DFT results

DFT (r2SCAN) predicts that BeCu$_{2}$PbSe$_{4}$ in Ama2 has a theoretical density of 6.071 g/cc, an average nearest-neighbour interatomic distance of 2.363 Å, an a-axis length of 7.945 Å, a b lattice parameter of 7.975 Å and a unit-cell parameter c of 11.38 Å. rev-vdW-DF2 predicts that Mo$_{2}$VS$_{6}$ in C2/m has a calculated bandgap of 0.00 eV. DFT-PBEsol gives MnLi$_{2}$SiTe$_{4}$ in I$\bar{4}$2m (fixed MgLi$_{2}$SiTe$_{4}$ cell) a Debye temperature from elastic wave velocities of 168.0 K. HSE06+D3(BJ) predicts that C6H6Br2As2O in P-1 has an average volume per atom of 14.8 Å3/atom. DFT (LDA) gives a 2D sheet of ScSb$_{3}$Se$_{4}$Te$_{2}$ (uniaxial strain of +1% in the sheet plane, transverse to the shortest primitive vector) (remark: doubtful) a VBM depth below vacuum of 5.86 eV. PET-OMat-S (machine-learned potential) predicts that ordered TaAs$_{0.5}$P$_{0.5}$ in Imm2 (Imm2-ordered, unlike-pair fraction 33%) has a relative energy taking the Imm2 atomic ordering with 17% unlike-species pairs as zero of -1.228 meV per atom. rev-vdW-DF2 gives Sr$_{2}$TeCl$_{2}$ in P$\bar{3}$m1 an average volume per atom of 31.6 Å3/atom. EV93 predicts that RaCr2Bi2 in I4/mmm (+2% biaxial strain in the (110) plane) has an electronic DOS in a window of about ±0.2 eV centered on the Fermi energy of 0.599 states/eV per atom and a largest single-site spin moment (m$_{max}$) of 3.579 μ_B.